Calculated properties

* low-density amorphous InGaZnO₄ (5.53 g/cm³), In atom (bonded to 5 O; 3.86 Å from the defect) at interstitial H (charge -1; as H on metal; nearest metals In at 1.8 Å, In at 2.0 Å, In at 3.3 Å, Zn at 3.4 Å and Ga at 3.4 Å): r2SCAN meta-GGA (remark: such values missed their lab check, which had only other elements; a learned potential made the glass; usually not the lowest form at this charge) quadrupole coupling C_Q of ¹¹⁵In -129 MHz, field-gradient asymmetry η 0.45
* a-InGaZnO (In:Ga:Zn = 10:1:1), In atom (bonded to 5 O at 2.04 to 2.38 Å), quenched structure 4, no defects: r2SCAN with semicore states (remark: such values missed their lab check, which had only other elements; a learned potential made the glass) quadrupole coupling C_Q of ¹¹⁵In -336 MHz
* a-InGaZnO (In:Ga:Zn = 4:2:3), In atom (bonded to 6 O; 3.09 Å from the defect) at interstitial H (charge +1; as a hydroxyl; nearest metals Ga at 2.3 Å, Zn at 2.4 Å, Ga at 2.8 Å, In at 3.1 Å and Zn at 3.2 Å): HSE06 on r2SCAN geometries (remark: such values missed their lab check, which had only other elements; a learned potential made the glass) quadrupole coupling C_Q of ¹¹⁵In -150 MHz
* amorphous In-Ga-Zn oxide (In:Ga:Zn = 1:2:1), In atom (with a share of the trapped electrons; neighbours O at 2.16, 2.23, 2.32 and 2.35 Å; nearest metal Ga at 2.79 Å; 4.42 Å from the defect) at interstitial H (charge -1; as a hydroxyl; nearest metals Zn at 2.5 Å, Zn at 2.5 Å, Zn at 2.5 Å, Ga at 3.2 Å and Ga at 3.2 Å): LAK on r2SCAN geometries (remark: such values missed their lab check, which had only other elements; a learned potential made the glass; metals trap two of the electrons, and in HSE06 such forms are almost never as stable as charge +1; includes a lasting rearrangement of the glass) quadrupole coupling C_Q of ¹¹⁵In -278 MHz, field-gradient asymmetry η 0.76
* non-crystalline In-Zn oxide of metal composition In:Zn = 1:1, In atom (bonded to 5 O at 2.05 to 2.17 Å), quenched structure 2, no defects: HSE06 on r2SCAN geometries (remark: such values missed their lab check, which had only other elements; a learned potential made the glass) quadrupole coupling C_Q of ¹¹⁵In 184 MHz
* a-InGaZnO (In:Ga:Zn = 2:2:1), In atom (bonded to 6 O at 2.08 to 2.32 Å), quenched structure 4, no defects: r2SCAN meta-GGA (remark: such values missed their lab check, which had only other elements; a learned potential made the glass) quadrupole coupling C_Q of ¹¹⁵In -186 MHz, field-gradient asymmetry η 0.70
* a-InGaZnO (In:Ga:Zn = 3:1:2), In atom (bonded to 6 O at 2.07 to 2.41 Å), quenched structure 4, no defects: HSE06 on r2SCAN geometries (remark: such values missed their lab check, which had only other elements; a learned potential made the glass) quadrupole coupling C_Q of ¹¹⁵In 223 MHz
* a-InGaZnO (In:Ga:Zn = 2:1:1), In atom (bonded to 5 O at 2.08 to 2.19 Å) (the higher in coupling of 2 such), quenched structure 1, no defects: LAK on r2SCAN geometries (remark: such values missed their lab check, which had only other elements; a learned potential made the glass) quadrupole coupling C_Q of ¹¹⁵In -138 MHz